DFT results

We ran r2SCAN+rVV10 on AgBr₅GeK₂ [Cmc2₁] and found that its V/N is 29.9 Å³ per atom. We ran DFT-r2SCAN on HfMnNaS₄ [Cm] and found that its V/N is 22.1 Å³ per atom.